First-principles data

| formula | space group | method | result | experimental value |
|---|---|---|---|---|
| NiPtAl | Pnma | DFT-r2SCAN | calculated density 11.91 g/cc; energy relative to competing phases 43 meV atom⁻¹; atomisation energy per atom 5.36 eV/atom; N(EF) 0.45 per eV per atom | - |
| GeTeS | P21/c | r2SCAN+rVV10 | calculated density 4.21 g/cc; energy relative to competing phases 22 meV atom⁻¹; atomisation energy per atom 3.41 eV/atom | GeTeS (β): density = 4.7 g/cm³ (after shock compression) |
| Mo2FeB2 | P-6m2 | DFT-r2SCAN | calculated density 7.92 g/cc; energy relative to competing phases 313 meV atom⁻¹; atomisation energy per atom 5.80 eV/atom; N(EF) 0.43 per eV per atom | Mo2FeB2 (P4/mbm): density = 8.441 g/cm³ |
| FeNb5O14 | P1 | DFT-r2SCAN | calculated density 4.53 g/cc; energy relative to competing phases 6 meV atom⁻¹; atomisation energy per atom 6.56 eV/atom | - |
| Ba2La2NiAs4 | P21/m | DFT-r2SCAN | calculated density 5.62 g/cc; energy relative to competing phases 62 meV atom⁻¹; atomisation energy per atom 4.47 eV/atom; N(EF) 0.35 per eV per atom | - |
| LiSn2As2 | R3m | rev-vdW-DF2 | calculated density 5.09 g/cc; energy relative to competing phases 37 meV atom⁻¹; N(EF) 0.34 per eV per atom | - |
| Zn2In2NbN5 | P1 | DFT-r2SCAN | calculated density 6.33 g/cc; energy relative to competing phases 23 meV atom⁻¹; atomisation energy per atom 4.20 eV/atom | - |
| IrO3 | Fd-3m | DFT-r2SCAN | calculated density 6.34 g/cc; energy relative to competing phases 191 meV atom⁻¹; atomisation energy per atom 4.44 eV/atom; N(EF) 0.73 per eV per atom | - |